Computed values

Zn6SSe2Te3 (No. 6) / WC / mean electron effective mass 0.10 electron masses
CH7N7O4 (Pc) / HSE06+D3(BJ) / mean electron effective mass 6.15 electron masses
In2BaO4 (No. 166) / r2SCAN+D4 / mean electron effective mass 0.41 electron masses
Si2HCl5 (No. 14), +3.6% [001] uniaxial strain, lateral dimensions fixed / r2SCAN+D3(BJ) (remark: doubtful) / mean electron effective mass 2.27 electron masses